{"formula": "a Si vacancy with added H near the interface of pseudomorphic Si0.75Ge0.25 on Si(001)", "case": "3.4 Å into the Si0.75Ge0.25 from interface 1", "xc": "HSE06", "remark": "one site in one model; shallow levels aren't counted", "stable charge with the Fermi level at the VBM of Si0.75Ge0.25 [e]": 0.00, "stable charge with the Fermi level at the CBM of Si0.75Ge0.25 [e]": -1}